First-principles data

YSc<sub>6</sub>N<sub>7</sub> (space group Immm), V<sub>Sc</sub><sup>×</sup> (site 2 of 3), 28-atom cell by GGA-PBEsol => density of electronic states g(E) within roughly 0.4 eV on either side of the Fermi level 0.370 states/eV per atom
MgZrSe<sub>2</sub> (space group P6<sub>3</sub>/mmc), (10-10) facet, 9.6 Å film by HISS (remark: doubtful) => E<sub>vac</sub> − E<sub>F</sub> 4.00 eV
La<sub>5</sub>YIn<sub>6</sub> (space group C2/m), V<sub>La</sub><sup>×</sup> (site 1 of 3), 24-atom cell, from the pure elements by r²SCAN => E<sub>f</sub> 1.98 eV
MgZn<sub>2</sub>Al<sub>2</sub> (space group I4/mmm), (100) facet, 9.7 Å film by HSE => E<sub>vac</sub> − E<sub>F</sub> 4.21 eV
ScGe (space group I4<sub>1</sub>/amd) by HISS => calculated E<sub>g</sub> 0.00 eV
Cs<sub>2</sub>Bi<sub>2</sub>O<sub>5</sub> (space group P1) by MACE-MPA-0 (machine-learned potential) (remark: doubtful: it relaxed to a cell whose proportions differ from the given one's by over 8%) => polycrystalline shear modulus in the Voigt-Reuss-Hill approximation 8.96 GPa, Young's modulus (Voigt–Reuss–Hill average) 23.04 GPa, Poisson's ratio (Hill) 0.286, longitudinal wave velocity of the polycrystalline aggregate 2.273 km/s, isotropic aggregate V<sub>S</sub> 1.244 km/s, Debye temperature (elastic) 142.5 K
ScAsTe, film with its surfaces parallel to the (010) planes, about 8 Å thick (on the ordered crystal's own axes), with Bi for the outermost As by HSE (remark: doubtful: this k-mesh is coarse for a metal) => E<sub>vac</sub> − E<sub>F</sub> 4.30 eV
Ti<sub>6</sub>Rh<sub>7</sub>Al<sub>16</sub> (space group Fm-3m) by r²SCAN => lattice parameter along the a axis 12.04 Å